## MgZnHfTiN4 [P2/m]
N12 results
remark: doubtful: the cell and its end members may not have kept one structure
formation energy referenced to the P2/m phases of Mg2HfTiN4 and Zn2HfTiN4: -11.49 meV/atom